Computed values

Fe2Co4AlGaC2 [I4/mmm] | r2SCAN+rVV10 (remark: doubtful: the cell and its end members may not have kept one structure) | energy of mixing from FeCo2AlC and FeCo2GaC in the P4/mmm structure 1.314 meV/atom